First-principles data

Q: What does r2SCAN on HSE06 geometries give for titanium replacing silicon in beta-Si₃N₄ (-1 charge state, S = 1/2, symmetry close to Cs)?
A: The total nitrogen spin population is 0.11 electrons, the total silicon spin population is 0.09 electrons and the total titanium spin population is 0.81 electrons.

Task: estimate the PBEsol on HSE06 geometries result for an oxygen–silicon divacancy in orthorhombic Si₂N₂O (Cmc2₁, orthorhombic) (q = -1, S = 1/2, approximately C1 symmetry).
Answer: total nitrogen spin population 0.95 electrons, total oxygen spin population 0.01 electrons and total silicon spin population 0.04 electrons

Q: What does DD-PBE0 on HSE06 geometries give for a complex of nitrogen replacing oxygen and nitrogen replacing oxygen in B4 ZnO (-1 charge state, S = 1/2, symmetry close to Cs)?
A: The total nitrogen spin population is 0.79 electrons, the total oxygen spin population is 0.08 electrons and the total zinc spin population is 0.13 electrons.

Task: estimate the r2SCAN on HSE06 geometries result for nitrogen replacing oxygen in tetragonal rutile SnO₂ (charge state 0, total spin 1/2, approximate point group C2v).
Answer: total nitrogen spin population 0.92 electrons, total oxygen spin population 0.10 electrons and total tin spin population -0.02 electrons

Task: estimate the hybrid DFT (HSE06) result for substitutional nitrogen in c-Si (q = 0, S = 1/2, approximately C_3v symmetry).
Answer: total nitrogen spin population 0.07 electrons and total silicon spin population 0.93 electrons

Q: What does PBEsol on HSE06 geometries give for interstitial N in monoclinic ZrO2 (P21/c) (charge +2, spin 1/2, about C1 symmetry)?
A: The total nitrogen spin population is 0.60 electrons, the total oxygen spin population is 0.37 electrons and the total zirconium spin population is 0.04 electrons.